DFT results

crystal & symmetry & theory & minimum Cu–Cu interatomic distance [Å] & first-neighbor distance r(Hf–Cu) [Å] & minimum Ta–Ta interatomic distance [Å] \\
\hline
HfTaCu & No. 129 & DFT (r2SCAN) & 2.67 & 2.73 & 2.80 \\